SG4 predicts that orthorhombic Mg6La2SiGe (space group No. 38) (remark: doubtful: it includes the strain energy of another functional's geometry) has a formation energy per atom of -0.33 eV per atom.
DFT (PBEsol) gives cubic AlPd3 (space group No. 225) a formation energy per atom of -0.58 eV per atom.